Calculated properties

crystal  space group  system  functional  remark  result
BaZrNbSe5  P-1  -  DFT-r2SCAN  the magnetic order is undecided  net magnetization 0.04 μB/atom
MnFeB  #63  -  DFT-r2SCAN  -  net magnetization 0.00 μB/atom
BiSb2S5  C2  -  r2SCAN+rVV10  -  E_f -0.33 eV per atom
Ti3MoN5  P21/m  -  DFT-r2SCAN  -  average volume per atom 9.9 Å^3/atom
MgBe(SeO₄)₂  #81  -  AFQMC on cohesion (with the RPA's size correction)  -  AFQMC cohesive energy 4.19 eV per atom; correlation share of E_coh 48 %
Cr₃Pt₄Ga  #65  -  DFT-r2SCAN  -  modulus of rigidity (G) 97 GPa; Young modulus 250 GPa
FeMo₃O₆  #7  start: HSE06  G0W0 from HSE06  -  HSE06+G0W0 band gap 1.57 eV; minimum spin-conserving direct band gap (HSE06+G0W0) 1.61 eV; spin splitting of the conduction band edge (HSE06+G0W0) 1.09 eV; valence band edge spin splitting (HSE06+G0W0) 0.17 eV
Sr3MgGeP4  P212121  -  DFT-r2SCAN  -  mass density 3.43 g/cm³; signed distance to the hull of all other phases (positive above) 73 meV per atom; cohesive energy of the solid 3.73 eV per atom
PdTa₂O₇  #52  -  r2SCAN+rVV10  -  computed band gap 0.88 eV
Ti₂NbV  #225  -  DFT-r2SCAN  -  average volume per atom 16.9 Å^3/atom
Co₂B₆O₉F₃(NO₃)  #1  -  r2SCAN+U+rVV10  -  modulus of rigidity (G) 39 GPa; Young modulus 96 GPa
Co₄Ni₂Cu₁₁  #166  -  DFT-r2SCAN  -  bulk modulus B 180 GPa